First-principles data

Mn2GeCl6 [C2/m], cell parameters taken from Mn2GeBr6 by DFT-r2SCAN (remark: doubtful) -> harmonic mean of the directional hole effective masses 2.176 m₀
Hf3Si2GeN8 [Cm], at 10 GPa by DFT-PBEsol (remark: doubtful) -> harmonic mean of the directional hole effective masses 0.794 m₀
2H-tungsten ditelluride, pressure: 2 GPa by LAK -> harmonic mean of the directional hole effective masses 0.433 m₀, optical transition energy (median) 3.778 eV
C16H12N2O8PtS4 [P-1], pressure: 6 GPa by r2SCAN+rVV10 (remark: doubtful) -> harmonic mean of the directional hole effective masses 6.674 m₀
SrRuFeO6 [P-31c] by HLE16 (remark: doubtful) -> harmonic mean of the directional hole effective masses 7.116 m₀
Pb3ZrTiSnO9 [Cm], (010) plane strained biaxially by -0.5% by mBJ -> harmonic mean of the directional hole effective masses 0.826 m₀
CdMg4Se3Te2 [Cm] by r2SCAN+rVV10 -> harmonic mean of the directional hole effective masses 0.588 m₀
SnPb3O6 [R3] by SCAN -> harmonic mean of the directional hole effective masses 1.163 m₀
As2SSe2 [C2/m] by rev-vdW-DF2 -> harmonic mean of the directional hole effective masses 0.405 m₀, Hill shear modulus 23.41 GPa, Young's modulus (Voigt–Reuss–Hill average) 55.93 GPa, optical transition energy (median) 2.423 eV, ν (Hill average) 0.195
Pb5Ge3O8 [I4mm] by DFT-PBEsol -> harmonic mean of the directional hole effective masses 1.375 m₀, optical transition energy (median) 4.524 eV
CH7P7O4 [Pc], pressure: 3 GPa by DFT (LDA) (remark: doubtful) -> harmonic mean of the directional hole effective masses 1.165 m₀
calcium metaborate [I4/m] by DFT-PBEsol -> harmonic mean of the directional hole effective masses 1.734 m₀, Hill shear modulus 47.87 GPa, Young's modulus (Voigt–Reuss–Hill average) 116.1 GPa, elastic stiffness coefficient c11 139.6 GPa, elastic stiffness coefficient c12 22.47 GPa